{"formula": "Fe3O4", "sg": "I41/amd, tetragonal", "case": "substitutional Pb impurity at the Fe site (6-fold site), 1 in 12", "xc": "HSE12", "net magnetic moment of the simulation cell (spin only) [μB]": 50, "largest on-site spin moment [μB]": 4.253}
{"formula": "BaPbAl4O8", "sg": "Pm, monoclinic", "xc": "rMGGAC", "remark": "doubtful", "hole eff. mass (directional harmonic avg.) [m0]": 2.420}
{"formula": "La5Ru3Al2", "sg": "I213, cubic", "case": "substitutional Ir impurity at the Ru site, 1 in 12", "xc": "r2SCAN+rVV10", "remark": "doubtful: it includes the strain energy of another functional's geometry", "substitution energy [eV]": -1.0}
{"formula": "Pt3B2", "sg": "R-3c", "case": "C substituting for B, 1 in 16", "xc": "AM05", "near-Fermi-level density of states (DOS, window half-width ≈ 0.4 eV) [states/eV per atom]": 0.178}